DFT results

Formula & Symmetry & Case & Functional & Elastic constant C33 [GPa] & Elastic constant C44 [GPa] & Poisson's ratio (Hill average) & Longitudinal speed of sound in a polycrystal [km/s] & Transverse speed of sound in a polycrystal [km/s] & Elastic Debye temperature [K] \\
\hline
GaO$_{7}$ScZn$_{4}$ & P6$_{3}$/mmc & - & PBEsol & 262.8 & 45.19 & 0.351 & 6.583 & 3.157 & 467.4 \\
Ba6NiZn & P-31c & - & r²SCAN & 22.72 & 5.12 & 0.273 & 2.191 & 1.225 & 108.8 \\
Rb2CdTiO4 & I-4 & on the lattice of K2CdTiO4 & r²SCAN & 52.78 & 13.79 & 0.429 & 3.975 & 1.400 & 183.1 \\
BeCN2 & I-42d & - & r²SCAN & 433.5 & 46.58 & 0.290 & 9.251 & 5.035 & 791.4 \\